| Crystal | Symmetry | Theory | Remark | Result |
|---|---|---|---|---|
| monoclinic ScY3S6 | P2_1/m, no. 11 | r²SCAN + spin-orbit coupling | - | intrinsic Seebeck coefficient at 600 K with DOS scattering 58 μV K⁻¹ |
| IrSi3P3 | P21 | HSE06 + spin-orbit coupling | - | intrinsic Seebeck coefficient at 900 K with DOS scattering -619 μV K⁻¹ |
| tetragonal Al3Ru4B2 | P4/mmm, no. 123 | HSE06 + spin-orbit coupling | - | intrinsic Seebeck coefficient at 600 K with DOS scattering 5 μV K⁻¹; intrinsic Seebeck coefficient at 900 K with DOS scattering -4 μV K⁻¹ |
| InTeSe3 | P21/m | HSE06 + spin-orbit coupling | - | intrinsic Seebeck coefficient at 300 K with DOS scattering -4 μV K⁻¹ |
| monoclinic Cd2Ba2As3 | C2/m, no. 12 | r²SCAN + spin-orbit coupling | The undoped crystal's own electrons and holes change the coefficient by 10 μV/K or more up to 10¹⁹ per cm³ at 600 K and up to 10¹⁹ at 900 K, and the second set's often at heavier doping and lower temperature too. Those values hang on the gap, and on giving electrons and holes the same relaxation time. r2SCAN usually makes a gap too narrow. HSE06 gives these bands a gap of 0.65 eV | intrinsic Seebeck coefficient at 300 K with DOS scattering -424 μV K⁻¹; intrinsic Seebeck coefficient at 600 K with DOS scattering -152 μV K⁻¹ |
| vacancy-ordered double perovskite PdCs2I6 | - | HSE06 + spin-orbit coupling | - | intrinsic Seebeck coefficient at 300 K with DOS scattering -683 μV K⁻¹; intrinsic Seebeck coefficient at 600 K with DOS scattering -373 μV K⁻¹; intrinsic Seebeck coefficient at 900 K with DOS scattering -264 μV K⁻¹ |
| rhombohedral Al4CdAs4Se | R3m, no. 160 | HSE06 + spin-orbit coupling | - | intrinsic Seebeck coefficient at 900 K with DOS scattering -638 μV K⁻¹ |
| orthorhombic Zr6O11 | Pmm2, no. 25 | r²SCAN + spin-orbit coupling | The undoped crystal's own electrons and holes change the coefficient by 10 μV/K or more up to 10¹⁸ per cm³ at 600 K and up to 10¹⁹ at 900 K, and the second set's often at heavier doping and lower temperature too. Those values hang on the gap, and on giving electrons and holes the same relaxation time. r2SCAN usually makes a gap too narrow. HSE06 gives these bands a gap of 1.15 eV | intrinsic Seebeck coefficient at 300 K with DOS scattering 254 μV K⁻¹ |